Calculated properties

We ran transition-state theory with Eckart tunneling on ωB97M-V//ωB97X-D3(BJ) on the gas-phase oxidative addition Ir(C2H4)Cp + CH4 → IrH(C2H4)(CH3)Cp (remark: this method missed its lab check on rates; overstated, as the saddle lies below the reactants; may be far slower at low pressure) and found that its log10 P_rxn (per collision, T = 100 °C, high-pressure limit) is -0.5, its log10 P_rxn (per collision, T = 200 °C, high-pressure limit) is -1.2, its log10 P_rxn (per collision, T = 300 °C, high-pressure limit) is -1.6 and its log10 P_rxn (per collision, T = 400 °C, high-pressure limit) is -1.9.

We ran transition-state theory with Eckart tunneling on ωB97M-V//ωB97X-D3(BJ) on the abstraction by F in the gas phase, Al(CH3CH(CH3)O)(CH3)2 + F → Al(CH3C(CH3)O)(CH3)2 + HF (remark: in ωB97M-V at 300 °C it's limited by collisions, so only an upper bound; overstated, as the saddle lies below the reactants; the pair may be trapped as a complex) and found that its log10 P_rxn (per collision, T = 100 °C, high-pressure limit) is 0.0, its log10 P_rxn (per collision, T = 200 °C, high-pressure limit) is 0.0, its log10 P_rxn (per collision, T = 300 °C, high-pressure limit) is 0.0 and its log10 P_rxn (per collision, T = 400 °C, high-pressure limit) is 0.0.